DFT results

ScAu8Ga2 (space group P-1); MACE-MPA-0 (machine-learned potential); formation energy: -0.29 eV/atom
Pt2SSeTe2 (space group P-3m1), As substituting for S, 1 in 6; MS1; density of states within about 0.4 eV of the Fermi level: 0.346 states/eV per atom